Computed values

Compound	Theory	Volume [Å³/atom]
cubic cobalt monogermanide	DFT (LDA)	11.7